Calculated properties

HISS run on SnGeS2Se2 (space group P21/m), sheet, 2 layers finished: valence band maximum below the vacuum level = 6.67 eV
r2SCAN meta-GGA run on ScAu2Si(110) surface (space group Cmcm), 11.1 Å thick film finished: surface energy per unit area = 1.46 J/m²
GGA-PBEsol run on β-iron disilicide, Bi incorporated on the Si sublattice (Bi_Si) (site 1 of 2), 1/16 substitution (remark: doubtful: the moment doesn't fit the electron count, so bands are partly filled on this k-mesh) finished: cell spin magnetic moment = 0.609 μB, max. atomic spin moment ms = 0.185 μB
rev-vdW-DF2 run on kotulskite (palladium monotelluride) (space group P6_3/mmc) finished: mean density of states in a window of roughly ±0.2 eV centred on EF = 0.542 states/eV per atom, average electron speed at the Fermi level = 5.593 10⁵ m/s
MACE-MPA-0 (machine-learned potential) run on VRh6Ga (space group P4/mmm), Ir substituting for Rh (next to 8 Rh and 4 V), 1 in 24 finished: energy of substitution = -0.04 eV
MACE-MPA-0 (machine-learned potential) run on Bi2InSbTe6 (space group Imm2) finished: ΔHf = -0.12 eV/atom
DFT-LDA run on SrAu4Sb (space group F-43m), neutral Sb vacancy (V_Sb), 24-atom host supercell, chemical potentials taken from the elemental phases (remark: doubtful: it includes the strain energy of another functional's geometry) finished: formation enthalpy = 1.36 eV
GGA-PBEsol run on La2PdGe2(010) surface (space group C2/m), 4.4 Å thick film finished: WF = 2.67 eV
TM run on SrAg6F8 (space group R-3), neutral F vacancy (V_F) (7-fold site), 30-atom host supercell, chemical potentials taken from the elemental phases (remark: doubtful: it includes the strain energy of another functional's geometry) finished: formation enthalpy = 2.36 eV
DFT-LDA run on CaZrN2 (space group Imma) finished: mean density of states in a window of roughly ±0.4 eV centred on EF = 0.140 states/eV per atom
PET-OMAD-S (machine-learned potential) run on W2TiMoS8 (space group P3m1), neutral S vacancy (V_S) (site 6 of 8), 48-atom host supercell, chemical potentials taken from the elemental phases (remark: doubtful: it includes the strain energy of another functional's geometry) finished: formation enthalpy = 3.49 eV
r2SCAN meta-GGA run on VMo2(001) surface (space group I4/mmm), 9.2 Å thick film finished: surface energy per unit area = 3.84 J/m²